Compound & Case & Method & Remark & Result \\
\hline
the reaction CH3CCH* → CH2CCH* + H* on N-terminated ε-TaN(10-11) & - & r2SCAN+rVV10//rev-vdW-DF2 & not checked against measurements & ΔE of reaction with adsorbates at infinite separation -0.88 eV \\
ninth transition state in the aqueous cleavage of the Si-N bond of Si(NH2)2F-NHSiH3 (a cluster model of silicon nitride) by water (helped by H2SO4) & 3 further explicit waters, etchant at 1 mol/L, its parts already together, associative path; at this point: Si-N breaks & B3LYP-D4/C-PCM & - & Si–N distance to the leaving group 3.101 angstrom; imaginary frequency magnitude 54 cm⁻¹ \\